{"formula": "P-4m2 phase of Si3Ge in which gallium substitutes for 4.17% of the silicon atoms (1.5×10²¹ dopants per cm³)", "case": "ordered alloy, periodic array of neutral dopants, site beside 2 Si and 2 Ge, at the undoped r2SCAN lattice, site symmetry mm2, no spin-orbit coupling", "xc": "LAK on r²SCAN geometries", "remark": "the same calculation in HSE06 missed its lab check; another form is close in energy, and other methods may prefer it", "calculated band gap change of the undoped host at the same hole concentration in a jellium background [eV]": 0.030, "optical effective mass of the undoped host with the same number of holes in a jellium background [m₀]": 0.391, "unscreened Drude plasma frequency of the pure host with equivalent jellium-compensated hole doping [eV]": 2.31}
{"formula": "InP (F-43m) with Se replacing 3.12% of the P atoms (6.1×10²⁰ cm⁻³)", "case": "periodic array of neutral dopants, at the undoped r2SCAN+rVV10 lattice, no spin-orbit coupling", "xc": "HSE06 on r²SCAN geometries", "remark": "this method missed its lab check", "calculated band-gap change ΔE_g for jellium electron doping of the pure host to the same carrier concentration [eV]": -0.034}
{"formula": "P-4m2 Si3Ge with 2.5×10²⁰ Al atoms/cm³ occupying 2.08% of the Ge positions", "case": "ordered alloy, periodic array of neutral dopants, at the undoped r2SCAN lattice, no spin-orbit coupling", "xc": "LAK on r²SCAN geometries", "remark": "the same calculation in HSE06 missed its lab check", "calculated band gap change of the undoped host at the same hole concentration in a jellium background [eV]": 0.005, "optical effective mass of the undoped host with the same number of holes in a jellium background [m₀]": 0.331, "unscreened Drude plasma frequency of the pure host with equivalent jellium-compensated hole doping [eV]": 1.02}
{"formula": "GaAs (F-43m) with Ge replacing 1.56% of the Ga atoms (3.4×10²⁰ cm⁻³)", "case": "periodic array of neutral dopants, at the undoped r2SCAN lattice, no spin-orbit coupling", "xc": "r2SCAN meta-GGA", "remark": "the same calculation in HSE06 missed its lab check", "calculated band-gap change ΔE_g for jellium electron doping of the pure host to the same carrier concentration [eV]": -0.002}
{"formula": "2H-MoS2:Nb (P63/mmc, [Nb] = 7.7×10²⁰ cm⁻³, 4.17% of Mo sites)", "case": "bulk layered crystal, periodic array of neutral dopants, at the undoped r2SCAN+rVV10 lattice, no spin-orbit coupling", "xc": "LAK on r²SCAN+rVV10 geometries", "remark": "the same calculation in HSE06 missed its lab check", "calculated band gap change of the undoped host at the same hole concentration in a jellium background [eV]": 0.005, "optical effective mass of the undoped host with the same number of holes in a jellium background [m₀]": 0.855, "unscreened Drude plasma frequency of the pure host with equivalent jellium-compensated hole doping [eV]": 1.11}
{"formula": "4H-SiC (P63mc) with Al on 6.25% of the Si sites (3.0×10²¹ cm⁻³)", "case": "periodic array of neutral dopants, site beside 4 C (hexagonal), at the undoped r2SCAN lattice, site symmetry 3m, no spin-orbit coupling", "xc": "r2SCAN meta-GGA", "remark": "the same calculation in HSE06 missed its lab check; another form is close in energy, and other methods may prefer it", "calculated band gap change of the undoped host at the same hole concentration in a jellium background [eV]": 0.074, "optical effective mass of the undoped host with the same number of holes in a jellium background [m₀]": 1.14, "unscreened Drude plasma frequency of the pure host with equivalent jellium-compensated hole doping [eV]": 1.91}
{"formula": "InGaZnO4:Hf (R3m, 25% substitution on the Zn site, [Hf] = 3.1×10²¹ cm⁻³)", "case": "crystal with Ga and Zn in separate layers, periodic array of neutral dopants, at the undoped r2SCAN lattice, no spin-orbit coupling", "xc": "LAK on r²SCAN geometries", "remark": "the same calculation in HSE06 missed its lab check", "calculated band-gap change ΔE_g for jellium electron doping of the pure host to the same carrier concentration [eV]": 0.035, "increase in the optical gap ΔE_g,opt (undoped host, equal electron density in jellium) [eV]": 2.733, "conductivity effective mass of the undoped host with an equal electron concentration in jellium [m₀]": 0.771, "unscreened plasma energy ħω_p of the undoped host at the same electron density in jellium [eV]": 3.31}
{"formula": "Zn-site-doped InGaZnO4 (R3m, Zr/(Zr + Zn) = 6.25 at.%, N_Zr = 7.7×10²⁰ cm⁻³)", "case": "crystal with Ga and Zn in separate layers, periodic array of neutral dopants, at the undoped r2SCAN lattice, no spin-orbit coupling", "xc": "r2SCAN meta-GGA", "remark": "the same calculation in HSE06 missed its lab check", "calculated band-gap change ΔE_g for jellium electron doping of the pure host to the same carrier concentration [eV]": 0.000, "increase in the optical gap ΔE_g,opt (undoped host, equal electron density in jellium) [eV]": 1.447, "conductivity effective mass of the undoped host with an equal electron concentration in jellium [m₀]": 0.497, "unscreened plasma energy ħω_p of the undoped host at the same electron density in jellium [eV]": 2.06}
{"formula": "InGaZnO4 (R3m) with Sn on 6.25% of the Ga sites (7.7×10²⁰ cm⁻³)", "case": "crystal with Ga and Zn in separate layers, periodic array of neutral dopants, at the undoped r2SCAN lattice, no spin-orbit coupling", "xc": "TASK on r²SCAN geometries", "remark": "the same calculation in HSE06 missed its lab check", "calculated band-gap change ΔE_g for jellium electron doping of the pure host to the same carrier concentration [eV]": -0.023, "increase in the optical gap ΔE_g,opt (undoped host, equal electron density in jellium) [eV]": 0.906, "conductivity effective mass of the undoped host with an equal electron concentration in jellium [m₀]": 0.399, "unscreened plasma energy ħω_p of the undoped host at the same electron density in jellium [eV]": 1.63}
{"formula": "3C-SiC (F-43m) with P on 6.25% of the C sites (3.0×10²¹ cm⁻³)", "case": "periodic array of neutral dopants, at the undoped r2SCAN lattice, no spin-orbit coupling", "xc": "LAK on r²SCAN geometries", "remark": "the same calculation in HSE06 missed its lab check", "calculated band-gap change ΔE_g for jellium electron doping of the pure host to the same carrier concentration [eV]": -0.103, "conductivity effective mass of the undoped host with an equal electron concentration in jellium [m₀]": 0.414, "unscreened plasma energy ħω_p of the undoped host at the same electron density in jellium [eV]": 3.17}
{"formula": "InAs (F-43m) with Mg on 6.25% of the In sites (1.1×10²¹ cm⁻³)", "case": "periodic array of neutral dopants, at the undoped r2SCAN+rVV10 lattice, no spin-orbit coupling", "xc": "LAK on r²SCAN geometries", "remark": "the same calculation in HSE06 missed its lab check", "calculated band gap change of the undoped host at the same hole concentration in a jellium background [eV]": 0.009, "blue shift of the absorption edge of the undoped host at the same hole concentration in jellium [eV]": 0.541, "optical effective mass of the undoped host with the same number of holes in a jellium background [m₀]": 0.521, "unscreened Drude plasma frequency of the pure host with equivalent jellium-compensated hole doping [eV]": 1.72}
{"formula": "In2O3 (Ia-3) with Zr on 6.25% of the In sites (1.9×10²¹ cm⁻³)", "case": "periodic array of neutral dopants, site beside 6 O, at the undoped r2SCAN lattice, site symmetry 2, no spin-orbit coupling", "xc": "r2SCAN meta-GGA", "remark": "the same calculation in HSE06 missed its lab check; another form is close in energy, and other methods may prefer it", "calculated band-gap change ΔE_g for jellium electron doping of the pure host to the same carrier concentration [eV]": -0.041, "increase in the optical gap ΔE_g,opt (undoped host, equal electron density in jellium) [eV]": 1.685, "conductivity effective mass of the undoped host with an equal electron concentration in jellium [m₀]": 0.462, "unscreened plasma energy ħω_p of the undoped host at the same electron density in jellium [eV]": 2.39}
{"formula": "InP (F-43m) with Ge on 3.12% of the P sites (6.1×10²⁰ cm⁻³)", "case": "periodic array of neutral dopants, at the undoped r2SCAN+rVV10 lattice, no spin-orbit coupling", "xc": "HSE06 on r²SCAN geometries", "remark": "this method missed its lab check", "calculated band gap change of the undoped host at the same hole concentration in a jellium background [eV]": -0.007, "blue shift of the absorption edge of the undoped host at the same hole concentration in jellium [eV]": 0.332, "optical effective mass of the undoped host with the same number of holes in a jellium background [m₀]": 0.495, "unscreened Drude plasma frequency of the pure host with equivalent jellium-compensated hole doping [eV]": 1.31}
{"formula": "InP (F-43m) with Be replacing 1.56% of the In atoms (3.1×10²⁰ cm⁻³)", "case": "periodic array of neutral dopants, at the undoped r2SCAN+rVV10 lattice, no spin-orbit coupling", "xc": "r2SCAN meta-GGA", "remark": "the same calculation in HSE06 missed its lab check", "calculated band gap change of the undoped host at the same hole concentration in a jellium background [eV]": 0.006, "blue shift of the absorption edge of the undoped host at the same hole concentration in jellium [eV]": 0.219, "optical effective mass of the undoped host with the same number of holes in a jellium background [m₀]": 0.497, "unscreened Drude plasma frequency of the pure host with equivalent jellium-compensated hole doping [eV]": 0.922}
{"formula": "F-43m SiGe with [Tl_Ge] = 1.5×10²¹ cm⁻³ (6.25% of Ge sites)", "case": "ordered alloy, periodic array of neutral dopants, at the undoped r2SCAN lattice, no spin-orbit coupling", "xc": "HSE06 on r²SCAN geometries", "remark": "this method missed its lab check", "calculated band gap change of the undoped host at the same hole concentration in a jellium background [eV]": 0.002, "optical effective mass of the undoped host with the same number of holes in a jellium background [m₀]": 0.348, "unscreened Drude plasma frequency of the pure host with equivalent jellium-compensated hole doping [eV]": 2.41}
{"formula": "Ge (Fd-3m) with Bi on 1.56% of the Ge sites (6.8×10²⁰ cm⁻³)", "case": "periodic array of neutral dopants, at the undoped r2SCAN lattice, no spin-orbit coupling, conduction band edge taken at L", "xc": "r2SCAN meta-GGA", "remark": "the same calculation in HSE06 missed its lab check; the band edge that is followed isn't the host's outermost in this method", "calculated band-gap change ΔE_g for jellium electron doping of the pure host to the same carrier concentration [eV]": -0.007}
{"formula": "GaN (P63mc) with Mg on 2.78% of the Ga sites (1.2×10²¹ cm⁻³)", "case": "periodic array of neutral dopants, at the undoped r2SCAN lattice, no spin-orbit coupling", "xc": "HSE06 on r²SCAN geometries", "remark": "this method missed its lab check", "calculated band gap change of the undoped host at the same hole concentration in a jellium background [eV]": -0.039, "blue shift of the absorption edge of the undoped host at the same hole concentration in jellium [eV]": 0.274, "optical effective mass of the undoped host with the same number of holes in a jellium background [m₀]": 1.27, "unscreened Drude plasma frequency of the pure host with equivalent jellium-compensated hole doping [eV]": 1.15}
{"formula": "F-43m 3C-SiC with Ga impurities filling 3.7% of the Si sites (N_Ga = 1.8×10²¹ cm⁻³)", "case": "periodic array of neutral dopants, at the undoped r2SCAN lattice, no spin-orbit coupling", "xc": "HSE06 on r²SCAN geometries", "remark": "this method missed its lab check", "calculated band gap change of the undoped host at the same hole concentration in a jellium background [eV]": -0.016, "optical effective mass of the undoped host with the same number of holes in a jellium background [m₀]": 0.676, "unscreened Drude plasma frequency of the pure host with equivalent jellium-compensated hole doping [eV]": 1.91}
{"formula": "β-Ga2O3 (C2/m) with Br on 2.78% of the O sites (1.6×10²¹ cm⁻³)", "case": "periodic array of neutral dopants, site beside 3 Ga (1 of them tetrahedral), at the undoped r2SCAN lattice, no spin-orbit coupling", "xc": "HSE06 on r²SCAN geometries", "remark": "this method missed its lab check; forms that distort the whole host were lower", "calculated band-gap change ΔE_g for jellium electron doping of the pure host to the same carrier concentration [eV]": -0.168, "increase in the optical gap ΔE_g,opt (undoped host, equal electron density in jellium) [eV]": 1.290, "conductivity effective mass of the undoped host with an equal electron concentration in jellium [m₀]": 0.450, "unscreened plasma energy ħω_p of the undoped host at the same electron density in jellium [eV]": 2.20}
{"formula": "SnO2 (P42/mnm) with Ta on 4.17% of the Sn sites (1.1×10²¹ cm⁻³)", "case": "periodic array of neutral dopants, at the undoped r2SCAN lattice, no spin-orbit coupling", "xc": "LAK on r²SCAN geometries", "remark": "the same calculation in HSE06 missed its lab check", "calculated band-gap change ΔE_g for jellium electron doping of the pure host to the same carrier concentration [eV]": -0.002, "increase in the optical gap ΔE_g,opt (undoped host, equal electron density in jellium) [eV]": 1.446, "conductivity effective mass of the undoped host with an equal electron concentration in jellium [m₀]": 0.407, "unscreened plasma energy ħω_p of the undoped host at the same electron density in jellium [eV]": 1.97}
{"formula": "Si (Fd-3m) with As on 0.781% of the Si sites (3.9×10²⁰ cm⁻³)", "case": "periodic array of neutral dopants, at the undoped r2SCAN lattice, no spin-orbit coupling", "xc": "HSE06 on r²SCAN geometries", "remark": "this method missed its lab check", "calculated band-gap change ΔE_g for jellium electron doping of the pure host to the same carrier concentration [eV]": -0.014, "conductivity effective mass of the undoped host with an equal electron concentration in jellium [m₀]": 0.332, "unscreened plasma energy ħω_p of the undoped host at the same electron density in jellium [eV]": 1.27}
{"formula": "β-Ga2O3:Hf (C2/m, [Hf] = 9.5×10²⁰ cm⁻³, on 2.5% of Ga sites)", "case": "periodic array of neutral dopants, site beside 6 O, at the undoped r2SCAN lattice, no spin-orbit coupling", "xc": "r2SCAN meta-GGA", "remark": "the same calculation in HSE06 missed its lab check", "calculated band-gap change ΔE_g for jellium electron doping of the pure host to the same carrier concentration [eV]": -0.012, "increase in the optical gap ΔE_g,opt (undoped host, equal electron density in jellium) [eV]": 1.039, "conductivity effective mass of the undoped host with an equal electron concentration in jellium [m₀]": 0.425, "unscreened plasma energy ħω_p of the undoped host at the same electron density in jellium [eV]": 1.76}
{"formula": "ZnO:Si (P6_3mc, N_Si = 8.8×10²⁰ cm⁻³, substitutional on 2.08% of the Zn sublattice)", "case": "periodic array of neutral dopants, at the undoped r2SCAN lattice, no spin-orbit coupling", "xc": "r2SCAN meta-GGA", "remark": "the same calculation in HSE06 missed its lab check", "calculated band-gap change ΔE_g for jellium electron doping of the pure host to the same carrier concentration [eV]": -0.037, "increase in the optical gap ΔE_g,opt (undoped host, equal electron density in jellium) [eV]": 1.621, "conductivity effective mass of the undoped host with an equal electron concentration in jellium [m₀]": 0.522, "unscreened plasma energy ħω_p of the undoped host at the same electron density in jellium [eV]": 2.16}
{"formula": "4H-SiC (P63mc) with As on 2.08% of the Si sites (1.0×10²¹ cm⁻³)", "case": "periodic array of neutral dopants, site beside 4 C (quasi-cubic), at the undoped r2SCAN lattice, site symmetry 3m, no spin-orbit coupling", "xc": "r2SCAN meta-GGA", "remark": "the same calculation in HSE06 missed its lab check; another form is close in energy, and other methods may prefer it", "calculated band-gap change ΔE_g for jellium electron doping of the pure host to the same carrier concentration [eV]": -0.009, "conductivity effective mass of the undoped host with an equal electron concentration in jellium [m₀]": 0.429, "unscreened plasma energy ħω_p of the undoped host at the same electron density in jellium [eV]": 1.80}
{"formula": "2H-phase MoSe2 (P63/mmc) with 12.5% substitution of Nb for Mo (dopant density 2.0×10²¹ cm⁻³)", "case": "bulk layered crystal, periodic array of neutral dopants, at the undoped r2SCAN+rVV10 lattice, no spin-orbit coupling", "xc": "LAK on r²SCAN+rVV10 geometries", "remark": "the same calculation in HSE06 missed its lab check", "calculated band gap change of the undoped host at the same hole concentration in a jellium background [eV]": 0.002}